DFT results

We ran PBEsol on HSE06 geometries on Ga substituting for Hf complexed with a missing O atom (Ga(Hf)–V(O)) in HfZrO₄ (Pc, #7) (polar orthorhombic phase, Hf and Zr in alternate (001) planes, charge 0, spin 1/2, on the O site with 2 Hf and 1 Zr at a mean 2.11 Å, about C1 symmetry, nucleus: Zr with 6 O at 2.01 to 2.19 Å, 3.98 Å from the atom with the most spin) (remark: this charge is never the stable one; the isotropic part lacks core polarization) and found that its ⁹¹Zr dipolar hyperfine term T (A∥ = a_iso + 2T) is -3.36 MHz.
We ran DD-PBE0 on HSE06 geometries on Cl substituting for O complexed with Mg substituting for Zr (Cl(O)–Mg(Zr)) in m-ZrO₂ (charge 0, spin 1/2, on the O site with 3 Zr at a mean 2.09 Å, about C1 symmetry, nucleus: Zr with 7 O at 2.09 to 2.21 Å and 1 Cl at 3.26 Å, 2.14 Å from the atom with the most spin) (remark: this charge is never the stable one; the isotropic part lacks core polarization) and found that its ⁹¹Zr dipolar hyperfine term T (A∥ = a_iso + 2T) is -0.54 MHz.